DFT results

KIn2NpCl6 (space group #146) was studied in r2SCAN+rVV10 shifted to the HSE06 gap, where its long-wavelength index of refraction equals 1.82, its high-frequency dielectric constant equals 3.31, its n at 589 nm equals 1.86, its birefringence in the long-wavelength limit equals 0.008, its birefringence (λ = 589 nm) equals 0.013 and its Abbe's number equals 27.
Within r2SCAN meta-GGA, SrYIn (space group Pnma) is found to have a shear modulus of elasticity of 19.9 GPa, a modulus of elasticity of 50.4 GPa, a Poisson coefficient of 0.26, a density ρ of 4.69 g/cm3, a bulk modulus under hydrostatic loading of 34.9 GPa and a universal elastic anisotropy (A_U) of 0.73.
Within r2SCAN meta-GGA, ZrRh4Zn3 (space group P4/mmm) is found to have an average Bader charge of Zr of 1.72 e, an average Bader charge of Rh of -0.71 e and an average Bader charge of Zn of 0.37 e.
MnP-type PdSi (space group #62) was studied in r2SCAN meta-GGA, where its C11 equals 255 GPa, its C12 equals 131 GPa, its C13 equals 109 GPa, its C22 equals 187 GPa, its C23 equals 151 GPa and its C33 equals 254 GPa.
Within r2SCAN meta-GGA, Mg3AuSn (space group #51) is found to have an imaginary part of the interband dielectric function at 0.5 eV of 73, an imaginary part of the interband dielectric function at 0.75 eV of 37, an imaginary part of the interband dielectric function at 1 eV of 27, an imaginary part of the interband dielectric function at 1.25 eV of 24, an imaginary part of the interband dielectric function at 1.5 eV of 19 and an imaginary part of the interband dielectric function at 2 eV of 29.
C19H8AuCl10Tl (space group #2) was studied in r2SCAN+rVV10, where its shortest C–H bond length equals 1.08 Å, its shortest C–C bond length equals 1.39 Å, its shortest C–Cl bond length equals 1.72 Å, its shortest Au–C bond length equals 2.05 Å and its shortest Tl–Au bond length equals 2.91 Å.
TiNb2Al2 (space group #127) was studied in r2SCAN meta-GGA, where its ρλ along the worst axis equals 29.2 ×10⁻¹⁶ Ω m².
C14H12O3 (space group P-1) was studied in r2SCAN+rVV10, where its m_h* (29° from b*) equals 6.9 m₀ and its hole eff. mass (26° from a) equals 19 m₀.
FeCo3 (space group #74) was studied in r2SCAN meta-GGA, where its electric field gradient V_zz at Fe equals 0.83 ×10²¹ V/m² and its electric field gradient asymmetry η at the iron nucleus equals 0.13.
Within r2SCAN meta-GGA, Ba2CuAu3As4 (space group #115) is found to have an imaginary part of the interband dielectric function at 3 eV of 11 and an imaginary part of the interband dielectric function at 5 eV of 8.2.
Ti2PtN (space group R-3m) was studied in r2SCAN meta-GGA, where its ρλ along the worst axis equals 39.6 ×10⁻¹⁶ Ω m².
Within r2SCAN meta-GGA, TiPd6Ag (space group #123) is found to have a shortest Ti–Pd bond length of 2.72 Å, a shortest Pd–Pd bond length of 2.73 Å and a shortest Pd–Ag bond length of 2.80 Å.
Within r2SCAN meta-GGA, Hf6Rh5Zn (space group #71) is found to have an imaginary part of the interband dielectric function at 0.5 eV of 134, an imaginary part of the interband dielectric function at 0.75 eV of 56, an imaginary part of the interband dielectric function at 1 eV of 32, an imaginary part of the interband dielectric function at 1.25 eV of 22, an imaginary part of the interband dielectric function at 1.5 eV of 16 and an imaginary part of the interband dielectric function at 2 eV of 10.
Within r2SCAN meta-GGA, Sc5Mg (space group #8) is found to have a formation energy per atom of 0.0 eV atom⁻¹.
YSc6Zr2 (space group P-6m2) was studied in r2SCAN meta-GGA, where its mean Bader basin volume V_Bader of Y equals 29.8 Å³, its mean Bader basin volume V_Bader of Sc equals 21.2 Å³ and its mean Bader basin volume V_Bader of Zr equals 34.4 Å³.
Sr2AgAuO4 (space group C2/m) was studied in r2SCAN meta-GGA, where its shortest Au–O bond length equals 2.03 Å, its shortest Ag–O bond length equals 2.09 Å and its shortest Sr–O bond length equals 2.52 Å.
Na3Ba3BiAs2 (space group #189) was studied in r2SCAN+rVV10, where its B/G ratio equals 1.39, its longitudinal acoustic velocity equals 3.57 km/s, its transverse acoustic velocity equals 2.16 km/s, its average sound velocity equals 2.39 km/s, its Debye characteristic temperature equals 225 K and its amorphous limit of the lattice thermal conductivity equals 0.44 W/(m K).
Within r2SCAN+rVV10, K8As2Po (space group #71) is found to have a formation energy per atom of -0.6 eV atom⁻¹.
SrPt2ZnSi2 (space group #164) was studied in r2SCAN meta-GGA, where its Fermi-level density of states equals 0.28 per eV per atom.
Within r2SCAN meta-GGA, InIrO4 (space group #109) is found to have a calculated band-gap energy (incl. SOC) of 0.00 eV.
Tl3MnCl7 (space group #127) was studied in r2SCAN+U+rVV10, where its abs(m_spin) on Mn (SOC) equals 3.18 μ_B and its net spin magnetisation including spin-orbit coupling equals 3.00 μB per formula unit.
Within r2SCAN+rVV10, CrSiSe3 (space group #148) is found to have a shear modulus of elasticity of 22.3 GPa, a modulus of elasticity of 55.9 GPa, a Poisson coefficient of 0.25, a density ρ of 4.78 g/cm3, a bulk modulus under hydrostatic loading of 28.8 GPa and a universal elastic anisotropy (A_U) of 5.7.
La2BiO2 (space group I4/mmm) was studied in r2SCAN meta-GGA, where its bandwidth of hyperbolic dispersion equals 1.66 eV and its ⟨ε_2^inter⟩ (800–2500 nm) equals 0.27.
Within r2SCAN meta-GGA, PbPa2F11 (space group #72) is found to have a Pb 6s PDOS per atom integrated over occupied states of 1.9, an occupied Pb 6s band center relative to the Fermi level of -7.40 eV, a Pb 6p PDOS per atom integrated over occupied states of 0.6, an occupied Pb 6p band center relative to the Fermi level of -7.05 eV, a Pa 6d PDOS per atom integrated over occupied states of 1.2 and an occupied Pa 6d band center relative to the Fermi level of -7.11 eV.
WMoC2 (space group #25) was studied in r2SCAN meta-GGA, where its absorption cross section per unit volume of a small sphere in water from 400 to 700 nm equals 5.3 μm²/μm³ and its absorption cross section per unit volume of a small sphere in water from 700 to 1350 nm equals 2.8 μm²/μm³.
K4Y3NpSe8 (space group R-3m) was studied in r2SCAN+rVV10, where its m_e* equals 0.60 m₀.
NaTl2U3Se8 (space group #160) was studied in r2SCAN+rVV10, where its V/N equals 33 A^3/atom.
Within r2SCAN meta-GGA, Sc2MgAg2 (space group #127) is found to have an imaginary part of the interband dielectric function at 3 eV of 5.9 and an imaginary part of the interband dielectric function at 5 eV of 6.2.
C14H11CrNO2 (space group #2) was studied in r2SCAN+rVV10, where its ΔE(VB1–VB2) equals 0.00 eV.
PaFe2B6 (space group #71) was studied in r2SCAN meta-GGA, where its V/N equals 9 A^3/atom.
LaCuIn4 (space group Cmcm) was studied in r2SCAN meta-GGA, where its ρλ along the worst axis equals 27.1 ×10⁻¹⁶ Ω m².
Within r2SCAN meta-GGA, LaAmZr2O7 (space group Imma) is found to have a V/N of 14 A^3/atom.